Simulation summary

Within r2SCAN with HSE06 band edges, S vacancy in Ag3AuSeS (space group I213) (in the growth that favours it most) (remark: further charges may be stable) is found to have a formation energy (E_F = E_g/2) of 1.04 eV.
The (31-2) facet of monoclinic SrCa4O5 (space group C2/m) (outermost layer SrCa4O5, subsurface SrCa4O5, from the bulk band edges) was studied in HSE06, where its valence band maximum below the vacuum level equals 4.8 eV.
The (116) facet of tetragonal Sr2Ca2As2O (space group I4/mmm) (outermost layer half a layer of Ca, subsurface As, from the bulk band edges) was studied in r2SCAN+rVV10, where its electron affinity equals 1.9 eV.
The (0001) surface of BaAg5 (space group P6/mmm) (ending in BaAg2 over 3 Ag and, on the other side, ending in 3 Ag over BaAg2) was studied in r2SCAN, where its averaged surface energy E_surf equals 0.78 J m⁻² and its mean direction-averaged surface stress (tensile positive) equals 0.8 N/m.
Within r2SCAN, the (011) surface of Mg2C3 (space group Pnnm) (ending in Mg over C, from the bulk band edges) is found to have a valence band maximum below the vacuum level of 3.5 eV.
Within r2SCAN with HSE06 band edges, a germanium-on-mercury antisite defect in monoclinic Ag2HgGeS4 (space group Pc) (remark: further charges may be stable) is found to have an ε(0/2+) − E_v of 0.84 eV and an E_c − ε(0/2+) of 0.70 eV.
Within r2SCAN+rVV10, the (101) facet of tetragonal Bi2OS2 (space group P4/nmm) (outermost layer BiS, subsurface O, from the bulk band edges) is found to have a valence band maximum below the vacuum level of 5.2 eV.
Within r2SCAN, a random mixed crystal of ZnO0.938Te0.062 (space group P63mc) is found to have a formation energy per atom of -1.5 eV atom⁻¹.
The (100) facet of full-Heusler YPd2Bi (outermost layer half a layer of Pd, subsurface YBi) was studied in r2SCAN, where its isotropic surface stress f (tensile positive) equals 0.5 N/m.
Within RPA+ on HSE06's orbitals, nickel hopping between interstitial positions in wurtzite ZnO (q=+2, unpaired electrons: 2) (remark: this method missed its lab check) is found to have an energy barrier for diffusion within the (0 0 1) plane of 1.32 eV.
Within r2SCAN+rVV10 with HSE06 band edges, a nitrogen-for-selenium substitution in tetragonal AgCuCdGeSe4 (space group I-4) (defect formation energy minimized over growth conditions) is found to have a formation energy (E_F = E_g/2) of 2.76 eV.
The (101) facet of orthorhombic YAsTe (space group Pnma) (outermost layer YTe, subsurface Te, from the bulk band edges) was studied in HSE06, where its electron affinity equals 3.7 eV.
trigonal YbI2 (space group P-3m1) was studied in r2SCAN+rVV10, where its E_exf per unit area equals 11.5 meV/Å², its exfoliation energy equals 64 meV per atom and its monolayer ionization energy equals 3.65 eV.
Within r2SCAN, the (10-11) facet of hexagonal BaFeO3 (outermost layer BaO, subsurface Ba2O5) is found to have a workfunction of 3.6 eV.
Nb on W's site in double perovskite Ba2MgWO6 (space group Fm-3m) was studied in HSE06 (remark: further charges may be stable), where its ε(0/+) − E_v equals 0.52 eV, its E_c − ε(0/+) equals 3.80 eV, its ε(-/0) − E_v equals 0.68 eV and its E_c − ε(-/0) equals 3.64 eV.
A neutral calcium vacancy in junitoite (CaZn2Si2O7·H2O) (calcium chemical potential at its upper limit) was studied in r2SCAN, where its total magnetic moment change ΔM equals 0.0 Bohr magnetons.